DFT results

At the HSE06 level, CdBi2PbO6 in No. 146 shows a softest optical mode frequency at q = 0 (negative if unstable) of 74.57 cm-1.
According to r2SCAN, Ta2C in No. 162 has an intrinsic resistivity at 300 K of 30.9 uOhm cm. Measurements on Ta2C (hexagonal) find a resistivity of 80 μΩ cm.
At the PBEsol level, RbAuICl in R3m shows a ρ of 3.753 g/cm^3, a mean nearest-neighbour distance of 2.591 Å, a lattice parameter along the a axis of 5.518 Å, a cell parameter along the c axis of 22.39 Å and a mean bond length between the Rb site and its 6 nearest neighbours of 3.485 Å.
At the PBEsol level, La2NiGa in No. 123 shows a second-order elastic constant C13 of 53.57 GPa, a second-order elastic constant C33 of 78.50 GPa, a second-order elastic constant C44 of 14.11 GPa, a direction-averaged Drude plasma frequency of 3.982 eV, an in-plane Drude plasma frequency of 3.920 eV and a ⟨ρλ⟩ (orientational average) of 14.26 10⁻¹⁶ Ω m².
At the LAK level, ordered Sr0.5Ca0.5AuGa in No. 164 (+1.5% uniaxial strain along [1-100], other dimensions held) shows an electronic DOS in a window of about ±0.2 eV centered on the Fermi energy of 0.475 states/eV per atom.
According to PBEsol+SOC, Ca2PtAuP2 in P-6m2 has an electronic DOS in a window of about ±0.2 eV centered on the Fermi energy of 0.295 states/eV per atom.
At the r²SCAN+SOC level, YCu2Al3 in No. 191 shows an electronic DOS in a window of about ±0.2 eV centered on the Fermi energy of 0.233 states/eV per atom.
At the PBEsol level, Li8SF6 in No. 148 (remark: doubtful) shows a mh* (harmonic average over directions) of 5.845 m_e.
According to r2SCAN, GaAl2N2P in I-4m2 has a ΔHf of -0.76 eV per atom.
At the PET-OMAD-S (machine-learned potential) level, In4SbBi3 in No. 215 (remark: without LO-TO splitting) shows a highest optical phonon frequency at Γ of 160 cm-1.
At the PBEsol level, ordered ZrTiGe0.5Si0.5 in No. 99 (+2% biaxial strain in the (001) plane) shows a softest optical mode frequency at q = 0 (negative if unstable) of 124.6 cm-1.
At the r2SCAN level, RbK2LaBr6 in No. 146 (-1% biaxial strain in the (0001) plane) shows a V/N of 41.5 Å3/atom.